Simulation summary

* Ge₄OF₆ in R3, No. 146: HSE06 calculated smallest direct gap 5.264 eV
* NbRu₂Ni in P4/mmm, No. 123, (100)-plane biaxial strain: -3.6%: PBEsol volume 13.0 Å³/atom